transition-state theory on optB88-vdW//r2SCAN+rVV10 (no better than guessing on published processes) run on Ta(110) (clean) vs. a-SiO₂ (4.1 OH nm⁻²), initial uptake of MoOCl4 with no inhibitor, precursor at 10 Pa (remark: r2SCAN+rVV10 missed its lab check on sticking probabilities; first steps on ideal surfaces, not a film's selectivity; one patch of a glass that a learned potential made; the slab has a lower form; this approach missed its lab check on selectivity; uptake on Ta(110) may be too high) finished: log10(R_Ta(110)/R_SiO₂) for uptake at 250 °C = 1.1, log10(R_Ta(110)/R_SiO₂) for uptake at 400 °C = 1.9, log10(R_Ta(110)/R_SiO₂) for uptake at 550 °C = 2.4